Calculated properties

Calculations on the (111) surface of L12 ScPt3 in Pm-3m (4.6 Å film) with PBE yield an E_surf of 1.66 J/m². Calculations on the SnNa4S4(001) surface in P-421c (14.0 Å slab) with PET-OMAD-S (machine-learned potential) yield an E_surf of 0.38 J/m². In experiments on Bi (phase not stated), the mean surface energy is 0.5 J/m² (513 K). With PBE, we obtain for the (11-20) surface of rhombohedral Bi in R-3m (13.7 Å film) an E_surf of 0.37 J/m². Calculations on the NbTi2Zr2N5(100) surface in C2/m (13.6 Å slab) with PET-MAD-S 1.6 (machine-learned potential) yield an E_surf of 2.78 J/m². Calculations on the (11-20) surface of CuPt-ordered Ga2PAs in R3m (8.0 Å film) with WC (remark: doubtful: it includes the strain energy of another functional's geometry) yield an E_surf of 0.74 J/m². Calculations on the CuCoRu2(110) surface in Pmmm (4.2 Å slab) with PBEsol (remark: doubtful) yield an E_surf of 2.16 J/m². Calculations on the AlSc4N5(100) surface in C2/m (13.5 Å slab) with optB88-vdW (remark: doubtful: it includes the strain energy of another functional's geometry) yield an E_surf of 3.88 J/m². Calculations on the GaAu(001) surface in Pnma (9.7 Å slab) with MACE-MPA-0 (machine-learned potential) yield an E_surf of 0.63 J/m². Calculations on the CrSi(001) surface in P213 (9.1 Å slab) with PET-OMat-S (machine-learned potential) yield an E_surf of 2.16 J/m². In experiments on Ag (Fm-3m), the mean surface energy is 1.1 J/m² (solid-vapour, at the melting point). Calculations on the hcp Ag(0001) surface in P63/mmc (16.4 Å slab) with SCC-DFTB (tight binding) yield an E_surf of 1.07 J/m². Calculations on the B2NP(11-20) surface in R3m (7.2 Å slab) with rVV10 (remark: doubtful: it includes the strain energy of another functional's geometry) yield an E_surf of 0.70 J/m². Calculations on the marcasite FeTe2(010) surface in Pnnm (9.2 Å slab) with PBEsol (remark: doubtful) yield an E_surf of 1.10 J/m². In the lab, Fe2O3 (haematite, R-3c) shows a mean surface energy of 1.357 J/m² (surface free energy in vacuo). Calculations on the Fe2O3(0001) surface in R-3c (6.6 Å slab) with WC (remark: doubtful: it includes the strain energy of another functional's geometry) yield an E_surf of 1.37 J/m². With PET-OMat-S (machine-learned potential), we obtain for the L10 PdNi(110) surface (9.4 Å slab) an E_surf of 1.77 J/m². Calculations on the (001) facet of karrooite (Ti2MgO5) in Cmcm (5.1 Å slab) with LDA (remark: doubtful: it includes the strain energy of another functional's geometry) yield an E_surf of 1.68 J/m². With PBEsol, we obtain for the orthorhombic TiCaO3(001) surface in Pnma (5.3 Å slab) an E_surf of 0.99 J/m². With PW91, we obtain for the L12 LiAu3(111) surface (9.2 Å slab) (remark: doubtful: it includes the strain energy of another functional's geometry) an E_surf of 0.63 J/m². Calculations on the (010) surface of TaNbO5 in Cm (5.8 Å film) with PBEsol yield an E_surf of 0.72 J/m². Calculations on the AgAu6(001) surface in C2/m (6.4 Å slab) with PBE+D3 (remark: doubtful: it includes the strain energy of another functional's geometry) yield an E_surf of 1.67 J/m². With rigid-ion Morse (force field), we obtain for the ZnMgO2(11-20) surface in R-3m (9.0 Å slab) an E_surf of 1.97 J/m². Calculations on the NiW(110) surface in P4/mmm (9.3 Å slab) with LDA (remark: doubtful: it includes the strain energy of another functional's geometry) yield an E_surf of 3.23 J/m². Calculations on the zinc blende BiGa(110) surface (13.4 Å slab) with PBEsol yield an E_surf of 0.43 J/m². With r²SCAN, we obtain for the CuAu2(0001) surface in P-3m1 (6.7 Å slab) (remark: doubtful: it includes the strain energy of another functional's geometry) an E_surf of 0.78 J/m². With MACE-MPA-0 (machine-learned potential), we obtain for the Rh(111) surface (6.5 Å slab) an E_surf of 1.90 J/m². Experiment gives In (I4/mmm) a mean surface energy of 0.674 J/m² (high temperature, near melting point). With PBE, we obtain for the (001) surface of In in Im-3m (11.4 Å film) an E_surf of 0.39 J/m². With PBEsol, we obtain for the Ga4Sr(100) surface in I4/mmm (4.4 Å slab) an E_surf of 0.83 J/m². With PBEsol, we obtain for the Al6NbTa(010) surface in C2/m (5.7 Å slab) an E_surf of 2.19 J/m². Calculations on the (10-10) surface of LaNiZn in P-62m (18.5 Å film) with PW91 (remark: doubtful: it includes the strain energy of another functional's geometry) yield an E_surf of 1.10 J/m². With MACE-MPA-0+D3(BJ) (machine-learned potential), we obtain for the HfOS(001) surface in P213 (11.3 Å slab) an E_surf of 1.81 J/m². With AM05, we obtain for the Zn2CdS2Se(100) surface in Imm2 (5.9 Å slab) (remark: doubtful: it includes the strain energy of another functional's geometry) an E_surf of 0.44 J/m². Calculations on the ScRbO2(11-20) surface in R-3m (4.8 Å slab) with PET-MAD-S 1.6 (machine-learned potential) yield an E_surf of 1.11 J/m². In experiments on ZrO2 (monoclinic, P21/c), the mean surface energy is 3.4 J/m² (surface enthalpy, anhydrous surface, averaged over facets, calorimetry on nanoparticles). Calculations on the ferroelectric orthorhombic ZrO2(010) surface (15.2 Å slab) with PBEsol yield an E_surf of 1.79 J/m².